Computed values

When n-type carriers in Ba2SrS3 (Immm, No. 71) is calculated with r²SCAN + spin-orbit coupling, the Seebeck coefficient at 900 K (doping 1e+18 per cm³) is -643 μV/K, the Seebeck coefficient at 900 K (doping 1e+19 per cm³) is -446 μV/K, the Seebeck coefficient at 900 K (doping 1e+20 per cm³) is -252 μV/K and the Seebeck coefficient at 900 K (doping 1e+21 per cm³) is -92 μV/K.